DFT results

Formula, Case, Theory, Remark, Longitudinal sound velocity v33^D [km/s]
"zinc- and tin-codoped wurtzite GaN, with 4.17% and 4.17% of cation sites occupied, respectively", "σ = 0, single SQS configuration, Ga₄₄Zn₂Sn₂N₄₈", r2SCAN+rVV10, not checked against measurements, 7.99
wurtzite Al0.67Sc0.33N with Si on 2.08% of the cation sites and C on 2.08% of the anion sites, "stress-free, one quasi-random Al31Sc16SiCN47 cell", PBEsol, -, 8.49
Y-doped wurtzite GaN with Y on 16.7% of cation sites, "(0001) film, biaxial strain ε = -1%, one quasi-random cation arrangement in a Ga₄₀Y₈N₄₈ cell", LDA, not checked against measurements, 7.18
"Zn-substituted wurtzite AlN, 6.25% on cation sites, with 2.08% of N sites vacant to compensate", "σ = 0, single SQS configuration, Al₄₅Zn₃N₄₇", PBEsol, -, 10.22